{"compound": "Mg4Zn2CdO7", "space_group": "C2/m", "method": "r2SCAN", "mean nearest-neighbour (NN) distance of zinc for a coordination number of 6 [Å]": 2.159, "mean nearest-neighbour (NN) distance of cadmium for a coordination number of 6 [Å]": 2.248}
{"compound": "Mg4ZnCdO6", "space_group": "Pm", "method": "PBEsol", "mean nearest-neighbour (NN) distance of zinc for a coordination number of 6 [Å]": 2.176, "mean nearest-neighbour (NN) distance of cadmium for a coordination number of 6 [Å]": 2.271}
{"compound": "Mg2Zn2SnSiO8", "space_group": "Imm2", "method": "r2SCAN", "mean nearest-neighbour (NN) distance of zinc for a coordination number of 6 [Å]": 2.110}
{"compound": "SrZn4Cu", "space_group": "Cmmm", "method": "PBEsol", "mean nearest-neighbour (NN) distance of zinc for a coordination number of 6 [Å]": 2.616}
{"compound": "ZrVZn", "space_group": "Imma", "method": "PBE", "mean nearest-neighbour (NN) distance of zinc for a coordination number of 6 [Å]": 2.664}